Simulation summary

B2GP-PLYP-D3(BJ)//ωB97X-D3(BJ) predicts that gas-phase dissociative attachment (e + Rh(PF₃) → PF₃ + Rh⁻) (remark: not checked against measurements; an atom's spin-orbit lowering may be too small) has a 0 K thermochemical threshold energy of 1.41 eV.